Simulation summary

Zr substituting for Al at the Σ5 (210)[001] symmetric tilt grain boundary in CsCl-type NiAl, one Zr atom per 0.37 nm² of GB area, tension normal to the GB at 0 K, lateral lattice parameters fixed, 88-site bicrystal, minimum width 5.7 Å, GB spacing 14 Å, strain relative to the length of the clean bicrystal | r2SCAN meta-GGA | distance between the Al-Ni neighbours that the load stretches most (at the highest stress): 3.74 Å | radius of the largest void, to the nearest nucleus, at the highest stress: 2.2 angstrom | peak sideways sliding between neighbouring atoms at σ_max: 0.5 angstrom